PBEsol+DMFT predicts that the C$_{N}$ defect (next to 4 Hf and 2 Zr) in Hf$_{2}$ZrTiN$_{4}$ (space group P4/mmm, no. 123) (1 out of 16) has a maximum PM-phase persistent d-shell moment of 0.204 μB and a maximum instantaneous local moment of a d shell of 1.473 μB.
PBEsol+DMFT predicts that a (0001)-oriented Nb$_{3}$C$_{2}$ surface (space group R$\bar{3}$c, no. 167) (10.0 Å thick layer) has a maximum PM-phase persistent d-shell moment of 0.143 μB, a maximum instantaneous local moment of a d shell of 1.697 μB and a quasiparticle mass enhancement of 1.110.
PBEsol+DMFT gives a neutral Nb-on-V antisite in Ta2NbVN4 (space group Pmm2) (32-atom cell) a maximum PM-phase persistent d-shell moment of 0.077 μB and a maximum instantaneous local moment of a d shell of 1.677 μB.
PBEsol+DMFT predicts that a (0001)-oriented Mn surface (space group P6$_{3}$/mmc, no. 194) (9.9 Å thick layer) has a maximum PM-phase persistent d-shell moment of 0.709 μB, a maximum instantaneous local moment of a d shell of 2.285 μB and a quasiparticle mass enhancement of 1.668.
PBEsol+DMFT gives Mn2AuC (space group R-3m) a maximum PM-phase persistent d-shell moment of 2.010 μB and a maximum instantaneous local moment of a d shell of 2.660 μB.
PBEsol+DMFT predicts that SrNi$_{2}$V$_{2}$O$_{8}$ (space group R$\bar{3}$, no. 148) has a maximum PM-phase persistent d-shell moment of 1.818 μB and a maximum instantaneous local moment of a d shell of 1.874 μB.
PBEsol+DMFT predicts that the Li$_{Al}$ defect in Cr3Si-type Nb$_{3}$Al (doped with 25% lithium) has a maximum PM-phase persistent d-shell moment of 0.195 μB and a maximum instantaneous local moment of a d shell of 1.753 μB.
PBEsol+DMFT predicts that the neutral V$_{Ta}$ defect in TaCo$_{4}$Ag (space group F$\bar{4}$3m, no. 216) (24-site supercell) has a maximum PM-phase persistent d-shell moment of 0.612 μB and a maximum instantaneous local moment of a d shell of 1.537 μB.
PBEsol+DMFT gives the Mn$_{Sc}$ defect in YScPt$_{2}$ (space group Fm$\bar{3}$m, no. 225) (1 out of 8) a maximum PM-phase persistent d-shell moment of 3.972 μB and a maximum instantaneous local moment of a d shell of 4.039 μB.
PBEsol+DMFT predicts that the neutral v$_{S}$ defect (site 2 of 4) in W$_{3}$VS$_{4}$Se$_{4}$ (space group P3m1, no. 156) (36-site supercell) has a maximum PM-phase persistent d-shell moment of 0.737 μB and a maximum instantaneous local moment of a d shell of 1.909 μB.
PBEsol+DMFT predicts that the Na$_{V}$ defect in VSe (space group Cmcm, no. 63) (1 out of 16) has a maximum PM-phase persistent d-shell moment of 2.917 μB and a maximum instantaneous local moment of a d shell of 3.068 μB.
PBEsol+DMFT predicts that the P$_{N}$ defect (site 1 of 5) in TaW$_{3}$MoN$_{5}$ (space group P3m1, no. 156) (1 out of 20) has a maximum PM-phase persistent d-shell moment of 0.137 μB and a maximum instantaneous local moment of a d shell of 1.726 μB.
PBEsol+DMFT gives TiAuIn (space group Cmcm) a maximum PM-phase persistent d-shell moment of 0.582 μB, a maximum instantaneous local moment of a d shell of 1.773 μB and a quasiparticle mass enhancement of 1.468.
PBEsol+DMFT gives ZrIrFe (space group Imma, no. 74) a maximum PM-phase persistent d-shell moment of 1.449 μB, a maximum instantaneous local moment of a d shell of 2.224 μB and a quasiparticle mass enhancement of 2.929.
PBEsol+DMFT predicts that the Mo$_{Mn}$ defect (next to 7 Al and 5 Mn) in rhombohedral Mn$_{5}$Al$_{8}$ (1 out of 10) has a maximum PM-phase persistent d-shell moment of 2.296 μB and a maximum instantaneous local moment of a d shell of 2.854 μB.
PBEsol+DMFT predicts that RuCo$_{2}$Cu$_{4}$Au$_{2}$ (space group Immm, no. 71) has a maximum PM-phase persistent d-shell moment of 1.515 μB, a maximum instantaneous local moment of a d shell of 1.814 μB and a quasiparticle mass enhancement of 3.319.